| compound | symmetry | system | theory | result |
|---|---|---|---|---|
| Fe1 Rh2 Ti3 | P4/mmm | - | r2SCAN | average DOS within approximately ±0.2 eV of the Fermi level 0.815 states/eV per atom |
| O6 Pb2 Sc1 Ta1 | P4/mbm | -2% uniaxial strain along [100] | PBEsol | volume 13 Å³ per atom |